Computed values

- triclinic B4O12Sr2TiZr (space group P-1): DD-RSH-CAM with spin-orbit coupling calculated band gap 7.21 eV
- monoclinic Ag2K2S4U (space group C2/m): HSE06 calculated band gap 2.26 eV
- triclinic Hf3Pt3Re8S16Se12 (space group P-1): vdW-DF-cx calculated band gap 0.37 eV
- tetragonal Ir2O6Te (space group P4_2/mnm): HSE06 calculated band gap 0.00 eV
- tetragonal BF4Ga (space group I-42m): DD-r²SCANH with spin-orbit coupling calculated band gap 8.31 eV
- tetragonal zinc silicon arsenide (space group P-42c): DD-RSH-CAM with spin-orbit coupling calculated band gap 0.85 eV; vs lab value: ZnSiAs2 (chalcopyrite, I-42d): band gap 1.7 eV (298 K)
- monoclinic CoSeSi (space group P2_1/c): HSE06 calculated band gap 1.29 eV
- K2Zn3SnP4 (space group Cm): HSE06 calculated band gap 0.83 eV